DFT results

| Crystal | Symmetry | Method | Mean atomic volume [Å³/atom] |
|---|---|---|---|
| Sc3Pt2Cu3 | P-62m | DFT-PBEsol | 17 |